According to r²SCAN, Ru-99 Mossbauer data on Er₂RuIn (P4/mmm, no. 123) has a ruthenium isomer shift referenced to metallic ruthenium of -0.12 mm/s, a Ru quadrupole interaction eQV_zz of 0.42 mm/s, a principal EFG component V_zz at the Ru site of 5.47 ×10²¹ V/m² and a quadrupole asymmetry parameter for ruthenium of 0.00.
According to r²SCAN, VCoRhPt (Pmmm, no. 47) has a μ_0M_s of 0.17 T and a spin polarization at the Fermi level of -85 %.
At the r2SCAN+rVV10 level, Rb3La3HfTe8 (R-3m) shows a calculated lowest direct bandgap of 1.44 eV and a calculated electronic band gap E_g with SOC included of 1.17 eV.
At the r²SCAN level, Pd9Al2Sn (P4/mmm) shows an E_form of -0.56 eV atom⁻¹.
According to r²SCAN, SmMn₂Si₂ (I4/mmm, no. 139) has a principal EFG component V_zz at the Mn site of 0.06 ×10²¹ V/m², a quadrupole asymmetry parameter for manganese of 0.00, a magnitude of e²qQ/h at the Mn site of 0.514 MHz, a position of the highest-frequency peak in the manganese NQR spectrum of 0.154 MHz, a principal EFG component V_zz at the Si site of 2.41 ×10²¹ V/m² and a quadrupole asymmetry parameter for silicon of 0.00.
According to r²SCAN, Mg₂HfZr (P2₁/m, no. 11) has an unscreened free-carrier plasma energy ħω_p of 3.61 eV, a smallest principal value of unscreened ħω_p of 2.63 eV, a lowest volume plasmon energy E_p of 14.57 eV, a plasmonic quality factor −ε_1/ε_2 at 633 nm of 0.14, a solar energy absorption of an opaque layer of 36 % and a T_vis of a 10 nm film of 18 %.
According to r²SCAN, RaPb(SO4)2 (Pmc21) has an electron DOS effective mass of 1.3 m₀, a N_C (300 K) of 3.8e+19 per cm³, a CB1–CB2 separation of 0.63 eV, a m_h* of 10 m₀, a hole DOS effective mass of 16 m₀ and a valence band effective density of states N_v at 300 K of 1.6e+21 per cm³.
According to r²SCAN, Mg₃ZnO₄ (Pm-3m, no. 221) has a Zn 3d orbital occupancy per atom of 9.9, a centroid of the occupied Zn 3d PDOS (E_VBM = 0) of -4.98 eV, an O 2p orbital occupancy per atom of 5.5 and a centroid of the occupied O 2p PDOS (E_VBM = 0) of -3.01 eV.
According to r²SCAN, YMgPd (P-62m, no. 189) has a bulk modulus K of 76 GPa.
At the r²SCAN level, Mg₃WPd₁₂ (P4/mmm, no. 123) shows an E_form of -0.37 eV atom⁻¹.
According to r²SCAN, Na₂PuO₄ (Pbam, no. 55) has an electron effective mass along c of 1.1 m₀ and a m_e*[100] of 20 m₀.
According to r2SCAN+rVV10, Na(H3PO4)(HSO4) (P21) has an effective mass of electrons in the layer plane of 0.52 m₀, an electron DOS effective mass of 0.53 m₀, a N_C (300 K) of 9.6e+18 per cm³, a CB1–CB2 separation of 1.83 eV, a m_h* of 19 m₀ and an in-plane m_h* of 13 m₀.
According to r²SCAN, Ca₂Cu₃AgSb₄ (P-4m2, no. 115) has a Sb 5p orbital occupancy per atom of 4.1 and a Sb 5p-band center vs. E_F (occupied states) of -3.30 eV.
According to r2SCAN+rVV10 shifted to the HSE06 gap, Cs₂BaCu₂Cl₆ (C2/m, no. 12) has an absorption threshold for vertical transitions at α = 1 μm⁻¹ of 4.43 eV, a calculated E_onset − E_g of 0.26 eV, an absorption threshold for vertical transitions at α = 10 μm⁻¹ of 4.87 eV, a direct optical absorption coefficient α at λ = 589 nm of 0.00 per μm and an ideal solar cell efficiency η (thickness L = 0.5 μm, direct absorption) of 0.0 %.
At the r²SCAN level, La₂MnO₂Se₂ (P-4m2, no. 115) shows a m* of holes parallel to the (001) plane of 1.6 m₀ and a hole effective mass along the c axis of 6.6 m₀.
According to r²SCAN, RbNa2LiF4 (Cmcm) has an average Bader volume of Rb of 23.3 Å^3, an average Bader volume of Na of 8.1 Å^3, an average Bader volume of Li of 2.9 Å^3 and an average Bader volume of F of 16.9 Å^3.